Simulation summary

Formula & Symmetry & System & Method & Remark & Result \\
\hline
Ir4Sb4Se3S & R3 & on the lattice of Ir4Bi4Se3S & HSE06 & - & mean nearest-neighbour distance 2.583 angstrom; mean distance d_avg of the 4 nearest atoms from the Sb site 2.630 angstrom \\
monoclinic AuAsS₂ & Cm, No. 8 & on the lattice of AuPS2 & r²SCAN+D3(BJ) & - & mean nearest-neighbour distance 2.203 angstrom; mean distance d_avg of the 4 nearest atoms from the As site 2.293 angstrom \\
orthorhombic Au₂AgAl & Cmmm, No. 65 & on the lattice of Au2AgZn & PBEsol & - & mean nearest-neighbour distance 2.814 angstrom; mean distance d_avg of the 12 nearest atoms from the Al site 2.844 angstrom \\
tetragonal SrCaO₂ & P4/mmm, No. 123 & on the lattice of CaCdO2 & HSE06 & - & mean nearest-neighbour distance 2.368 angstrom; mean distance d_avg of the 6 nearest atoms from the Sr site 2.373 angstrom \\
rhombohedral CdAlF₆ & R3̄, No. 148 & - & r²SCAN & - & mean nearest-neighbour distance 1.846 angstrom; mean distance d_avg of the 6 nearest atoms from the Al site 1.799 angstrom \\
rhombohedral AuCrS₂ & R3̄m, No. 166 & +2% biaxial strain in the (10-10) plane, other dimensions held & HSE06 & - & mean nearest-neighbour distance 2.363 angstrom; shortest Cr nearest-neighbour distance 2.427 angstrom; maximum distance from Cr to its first-shell neighbors 2.439 angstrom \\
L12 VPd₃ & - & +2.4% biaxial strain in the (111) plane, other dimensions held & r²SCAN & not the ground state & mean nearest-neighbour distance 2.763 angstrom; shortest Pd nearest-neighbour distance 2.763 angstrom; maximum distance from Pd to its first-shell neighbors 2.807 angstrom \\
triclinic Tl₂SiSe₃ & P1̄, No. 2 & -2.4% biaxial strain in the (001) plane, other dimensions held & HSE06 & - & mean nearest-neighbour distance 2.543 angstrom; shortest Si nearest-neighbour distance 2.230 angstrom; maximum distance from Si to its first-shell neighbors 2.318 angstrom \\
orthorhombic Cd₂PbS₂Te & Imm2, No. 44 & on the lattice of Cd2HgS2Te & HSE06 & - & mean nearest-neighbour distance 2.573 angstrom; mean distance d_avg of the 4 nearest atoms from the Pb site 2.913 angstrom \\
D019 Fe3Sn & P63/mmc & +1% uniaxial strain along [1-100], other dimensions held & r²SCAN & - & mean nearest-neighbour distance 2.546 angstrom; shortest Sn nearest-neighbour distance 2.746 angstrom; maximum distance from Sn to its first-shell neighbors 2.792 angstrom \\
triclinic SnC₂N₂Se₂ & P1̄, No. 2 & on the lattice of SnC2N2S2 & r²SCAN+rVV10 & - & mean nearest-neighbour distance 1.490 angstrom; first-shell ⟨d⟩ at the Se site 1.773 angstrom \\
tetragonal V₅Cr & P4/mmm, No. 123 & on the lattice of Ta5Cr & r²SCAN & doubtful & mean nearest-neighbour distance 2.763 angstrom; first-shell ⟨d⟩ at the V site 2.958 angstrom \\